Crystal & Symmetry & Functional & Remark & Cd3ZnS2Se2–Hg3ZnS2Se2 mixing energy (Pmm2 endmembers as reference) [meV atom⁻¹] \\
\hline
CdHg5Zn2S4Se4 & Amm2 & PBE0 & doubtful: it includes the strain energy of another functional's geometry & -7.273 \\